Simulation summary

crystal	symmetry	case	method	result
K2AuBr4	P4/mmm	Vac(Au)^{0} defect, 28-atom cell	r2SCAN	mean radial shift ⟨Δr⟩ of the defect's first neighbours (negative if inward) 0.400 Å; largest displacement of a host atom 0.400 Å
ordered Mg0.2Hg0.8Te	Cm	Br(Te) defect (site 5 of 5), 1 in 15	PET-OMAD-S (machine-learned potential)	substitution energy E_sub -0.78 eV